Simulation summary

NiTaB (space group P6̄2m), (202̄1)-oriented surface, no spin by DFT (r2SCAN) → surface formation energy 3.10 J/m^2